First-principles data

Formula  Symmetry  Case  Functional  Result
LaRhGa  P-62m, No. 189  -  PET-MAD-S 1.6 (machine-learned potential)  bulk modulus 63 GPa
GdPdTl  P-62m, No. 189  (10-10) surface plane, 20.0 Å thick  HSE  calculated bandgap energy 0.00 eV